- bare Cu2O(111), surface Cu atom (bonded to O, and to O of the adsorbate; 0.6 Å below the adsorbate-free surface's top heavy atom) beside intact adsorbed iPrOH, coverage 0.81 per nm²: HSE06 ΔSCF on r²SCAN+rVV10 geometries (remark: its lab check passed, but had no case like this; another termination may be more stable; the surface is metastable, as it has a lower form; includes a rearrangement of the slab; less sure for a transition metal in a compound) Cu 2p3/2 BE shift from the substrate signal 0.31 eV